Simulation summary

With r2SCAN+rVV10, we obtain for HgRb$_6$Br$_8$ in R$\bar{3}$, #148 a mean Bader effective charge Q$_B$ of Rb of 0.84 e, a mean Bader effective charge Q$_B$ of Hg of 0.78 e and a mean Bader effective charge Q$_B$ of Br of -0.73 e.

With r2SCAN+U, we obtain for Cu$_2$TlK$_3$F$_9$ in C2, #5 a mean Bader effective charge Q$_B$ of K of 0.90 e, a mean Bader effective charge Q$_B$ of Tl of 1.41 e, a mean Bader effective charge Q$_B$ of Cu of 1.41 e and a mean Bader effective charge Q$_B$ of F of -0.77 e.

With DFT (r2SCAN), we obtain for Au$_2$NiY$_8$ in C2/m, #12 a mean Bader effective charge Q$_B$ of Y of 1.15 e, a mean Bader effective charge Q$_B$ of Ni of -3.03 e and a mean Bader effective charge Q$_B$ of Au of -3.07 e.

Calculations on RhMn$_3$V$_4$ in P4/mmm, #123 with DFT (r2SCAN) yield a mean Bader effective charge Q$_B$ of V of 0.73 e, a mean Bader effective charge Q$_B$ of Mn of -0.45 e and a mean Bader effective charge Q$_B$ of Rh of -1.57 e.